Computed values

According to r2SCAN meta-GGA, CdMg₂S₂Se in Cmc2₁ has a volume of 24.6 Å³ per atom.
According to DFT (PBEsol), PtTiS₃O in Cm has a volume of 17.9 Å³ per atom.